{"formula": "W₂Al₅", "sg": "P4/mbm, No. 127", "xc": "rSCAN", "density of states within about 0.4 eV of the Fermi level [states/eV per atom]": 0.409}